Simulation summary

Calculations on Sn2MgNa6 (No. 12) with r2SCAN yield a minimum atomic pair distance r_min of 2.746 angstrom. Calculations on Al6AsSb5 (No. 5) with HSE06 yield a minimum atomic pair distance r_min of 2.497 angstrom. With r2SCAN, we obtain for V3Ti2C4 (No. 12) a minimum atomic pair distance r_min of 1.969 angstrom. Calculations on a (10-10)-oriented CoTlCl3 surface (No. 194) (11.7 Å film) with r2SCAN (remark: doubtful: the run may have ended in a false, metastable or unconverged electronic or spin state) yield a minimum atomic pair distance r_min of 2.375 angstrom. Calculations on CuAg2Co2 (No. 12) with PBEsol yield a minimum atomic pair distance r_min of 2.309 angstrom. With r2SCAN, we obtain for Sn2Au3Pd4 (No. 12) a minimum atomic pair distance r_min of 2.733 angstrom. Calculations on Cu2Ag3Co (No. 12) with PBEsol yield a minimum atomic pair distance r_min of 2.477 angstrom. With r2SCAN, we obtain for Ni7Pd5 (No. 12) a minimum atomic pair distance r_min of 2.498 angstrom. Calculations on Sr2PdIn2 (C2/m) with r2SCAN yield a minimum atomic pair distance r_min of 2.731 angstrom. Calculations on HfCu2S2Se (No. 12) with HSE06 yield a minimum atomic pair distance r_min of 2.284 angstrom. Calculations on TiZrMgO5 (No. 12) with r2SCAN yield a minimum atomic pair distance r_min of 1.852 angstrom. With HSE06, we obtain for In5P2As3 (C2) a minimum atomic pair distance r_min of 2.562 angstrom. Calculations on Sc4CN (No. 12) with r2SCAN yield a minimum atomic pair distance r_min of 2.245 angstrom. With r2SCAN, we obtain for MgSr8Ba2 (No. 12) a minimum atomic pair distance r_min of 3.853 angstrom. Calculations on Au2Ca5 (No. 15) with r2SCAN yield a minimum atomic pair distance r_min of 2.971 angstrom. With r2SCAN, we obtain for InPt5 (No. 12) a minimum atomic pair distance r_min of 2.800 angstrom. With r2SCAN, we obtain for a (11-20)-oriented Al2B3P4As surface (No. 160) (5.2 Å film) (remark: doubtful: the cells may differ in a second way, such as a distortion that only some of them made, so their differences needn't come from the stated change) a minimum atomic pair distance r_min of 1.829 angstrom. With r2SCAN, we obtain for CsAuClF2 (C2/m) a minimum atomic pair distance r_min of 1.936 angstrom. With r2SCAN, we obtain for Ag2BaSiS2Te2 (No. 5) a minimum atomic pair distance r_min of 2.115 angstrom. With r2SCAN, we obtain for TaTiO4 (No. 14) a minimum atomic pair distance r_min of 1.974 angstrom. With r2SCAN, we obtain for Zr2PdSe6 (C2/m) a minimum atomic pair distance r_min of 2.414 angstrom. Calculations on InZnCsP2 (No. 12) with HSE06 yield a minimum atomic pair distance r_min of 2.467 angstrom. Calculations on Rb2Se5 (No. 12) with HSE06 yield a minimum atomic pair distance r_min of 2.348 angstrom. Calculations on RhCo3Ni2Al6 (C2/m) with PBEsol yield a minimum atomic pair distance r_min of 2.449 angstrom. With HSE06, we obtain for Cu2ZrS3 (C2/m) a minimum atomic pair distance r_min of 2.235 angstrom. Calculations on In2Ag3Ca2 (No. 12) with r2SCAN yield a minimum atomic pair distance r_min of 2.830 angstrom. Calculations on Zn2SnMgO4 (No. 8) with r2SCAN yield a minimum atomic pair distance r_min of 1.968 angstrom. Calculations on Zn2Au2Ni (No. 12) with r2SCAN yield a minimum atomic pair distance r_min of 2.498 angstrom. Calculations on VTaC2 (C2/m) with r2SCAN yield a minimum atomic pair distance r_min of 2.074 angstrom. Calculations on VSc2C2 (No. 15) with r2SCAN yield a minimum atomic pair distance r_min of 1.955 angstrom. With HSE06, we obtain for HgCd4SeTe4 (No. 8) a minimum atomic pair distance r_min of 2.675 angstrom. With r2SCAN, we obtain for Ni3PtSi4 (No. 11) a minimum atomic pair distance r_min of 2.221 angstrom.